Computed values

formula & symmetry & theory & unscreened free-carrier plasma energy ħω_p [eV] & minimum unscreened plasma energy over polarizations [eV] & energy of the lowest plasmon mode [eV] & solar absorptance α_s (opaque) [%] & visible light transmittance of a 10 nm film [%] & spectral width of the hyperbolic regime [eV] \\
\hline
SrMg2Pt4Ge4 & I-42m & r²SCAN & 3.17 & 2.95 & 15.56 & 53 & 24 & 0.00 \\